clean W(110), one impact of a neutral 75 eV Ar atom, incident along the normal, aimed at a point 0.1 Å from the highest W atom, on a line that passes 0.10 Å from W at the top and 1.48 Å from W 2.1 Å below the top, slab at 0 K; r²SCAN molecular dynamics (remark: one trajectory, not a mean); max. Ar depth relative to the highest host atom (positive below, negative above) -1.15 Å; distance of closest approach between the projectile and any W atom 1.23 Å; peak recoil kinetic energy of any single W atom in the slab 38.63 eV